[HSE06] β-Si3N4, point defect C(Si), charge -3, spin 1/2, about C1 symmetry, nucleus: N with 1 C at 1.45 Å and 2 Si at 1.74 Å, 1.45 Å from the atom with the most spin (remark: this charge is never the stable one): isotropic hyperfine parameter A_iso of ¹⁴N = -2.57 MHz, ¹⁴N dipolar HFCC A_dip (A∥ = A_iso + 2A_dip) = 3.79 MHz, ¹⁴N NQCC = -3.07 MHz, η_EFG = 0.72, spin density integrated over the atom's Voronoi cell = 0.075 electrons, s-projected spin magnetization within the atom's PAW sphere = -0.001 electrons